We ran r²SCAN on N1 O7 Sb1 Te1 (C2, monoclinic) (element: O) and found that its avg. screening shift (O 1s) is 1.62 eV.